Calculated properties

At the HSE06-D3(BJ)//r2SCAN+rVV10 level, (cyclopentadienyl)tris(dimethylamido)hafnium adsorbed on dried amorphous SiO2, with strained, exposed Si and 1.4 free OH per nm² (1.45 nm² cell) (remark: not checked against measurements; one patch of a glass that a learned potential made; the adsorbed molecule has a nearly broken bond; the slab has a lower form) shows a molecular adsorption energy (negative if bound) of -3.62 eV. According to transition-state theory on ωB97M-V//r2SCAN+rVV10, the etch step (*Si)3SiH + H2O(g) → (*Si)2SiH(OH) + *SiH (H2O breaking the Si-Si back bond) on Si(111) whose top-layer Si atoms each carry one H (1.15 nm² cell) (remark: r2SCAN+rVV10 missed its lab check on barriers) has a log10 of the rate of crossing the barrier in s⁻¹ (from the gas at 1 Torr, per free site, 25 °C) of -27.0, a log10 of the rate of crossing the barrier in s⁻¹ (from the gas at 1 Torr, per free site, 250 °C) of -14.4, a log10 of the rate of crossing the barrier in s⁻¹ (from the gas at 1 Torr, per free site, 600 °C) of -7.5 and a log10 of the rate constant of crossing the barrier in s⁻¹ (from the adsorbed state, 25 °C) of -20.3.